two-atom system of uncharged C and Pd in free space, ΔE = E_pair − ΣE_atom, lowest electronic state identified; scalar-relativistic CCSD(T) (remark: not checked against measurements); interatomic potential at 0.45 Å: 770.3 eV; interatomic potential at 0.5 Å: 574.9 eV; interatomic potential at 0.6 Å: 326.2 eV; interatomic potential at 0.7 Å: 179.6 eV; interatomic potential at 0.8 Å: 98.43 eV; interatomic potential at 0.9 Å: 53.92 eV
the hcp Ru(0001) / 3.5 S atoms per nm² / hcp Ru(0001) junction, listed from the bottom up, close-packed rows parallel; DFT (PBEsol) (remark: the same calculation in r2SCAN missed its lab check; an idealized interface; the parted faces rebuild); W_sep (weakest cleavage plane): 4.66 J m-2
c-elemental silicon, N–Sn complex (N_{Si}–Sn_{Si}), charge 0, spin 1/2, about C3v symmetry, nucleus: Si with 4 Si at 2.35 to 2.37 Å, 7.63 Å from the atom with the most spin, mean of 3 alike; hybrid DFT (HSE06) (remark: rough, as it's sensitive to the k-mesh; the isotropic part lacks core polarization); smallest-magnitude principal value of the ²⁹Si hyperfine tensor: -8.45 MHz; ²⁹Si A-tensor principal component of second-largest magnitude: -8.63 MHz; ²⁹Si principal hyperfine coupling constant of largest magnitude: -9.80 MHz
Mo(110) (clean surface), ordered monolayer of the phosphonic acid C11H25O4P (R-PO(OH)2 → RPO3H* + ½ H2, R = 11-hydroxyundecyl); rev-vdW-DF2 (remark: this kind of calculation missed its lab check); surface coverage that minimizes the energy per molecule (out of 3.58, 4.09 and 4.77): 4.77 molecules/nm²
gas-phase reaction Hf(NHMe)(NMe2)3 → Hf(NMe2)3 + NHMe; CCSD(T)//PBE0-D3(BJ) (remark: not checked against measurements); bond dissociation enthalpy (BDE) at 298 K: 414.0 kJ/mol
Ti3AuH3 in Pm-3n, #223, DFT-r2SCAN optimised crystal structure; PBEsol + Boltzmann transport with a constant relaxation time (remark: the same calculation in r2SCAN missed its lab check on Hall coefficients for a constant mean free path); ordinary Hall effect (OHE) coefficient at 295 K (weak field, negative for electrons): 5.03 ×10⁻¹⁰ m³/C
the gas-phase ion-pair formation e⁻ + NiCl2(NH3) → NiCl2⁻ + NH3⁺ + e⁻; CCSD(T)//ωB97X-D3(BJ) (remark: not checked against measurements); thermodynamic threshold (T = 0 K): 8.32 eV
disordered RuO2 layer on Ru(0001), with 3.8 OH per nm² (a model of ruthenium's native oxide), reaction O-H* + RuO4 → O* and (RuO4·H)*, 1.57 nm² surface unit cell; optB88-vdW//r²SCAN+rVV10 (remark: r2SCAN+rVV10 missed its lab check on barriers; its electronic state is in doubt; one patch of a glass that a learned potential made; other bonds change too); transition-state energy relative to the separated reactants: -0.89 eV
gas-phase reaction SiH3N(C(CH3)(NCH(CH3)2))(CH(CH3)2) → CH3CH(CH3)NC(CH3)NC(CH3)CH3 + SiH4; r²SCAN-D4//PBE0-D3(BJ) (remark: the same calculation in ωB97M-V missed its lab check on main-group barriers); ΔH‡ at 298 K for one step: 202.7 kJ/mol
gas-phase dissociative ionization e⁻ + HNEtMe → NEtMe + H⁺ + 2 e⁻, parent molecule: ethylmethylamine; B2GP-PLYP-D3(BJ)//ωB97X-D3(BJ) (remark: this method's mean absolute error is over its lab check's limit); thermodynamic threshold (T = 0 K): 17.43 eV
InP (F-43m) at a substitutional Mg doping level of 7.3×10²⁰ cm⁻³ (In-site dopant fraction x = 3.7%), neutral dopants in a periodic supercell, lattice constants fixed at the undoped r2SCAN+rVV10 values, without SOC; HSE06 on r²SCAN geometries (remark: not checked against measurements); host-core-aligned shift of the valence band maximum (VBM) with doping: 0.063 eV; fraction of spectral weight preserved at the valence band edge: 99 %; magnesium character of the valence band edge: 0.3 %; ΔE_CBM (doped minus undoped, host cores aligned): 0.084 eV; CBM spectral weight: 97 %; Mg character of the CBM: 0.2 %
SnCl4 adsorbed on the Ir(111)(2×2)-O surface with O in fcc hollows at 1/4 ML, adsorbed as the whole molecule, 0.98 per square nanometre; rev-vdW-DF2 (remark: not checked against measurements; at best metastable, as a reacted form is lower in r2SCAN+rVV10); E_slab+ads − E_slab − E_ads,free: -2.25 eV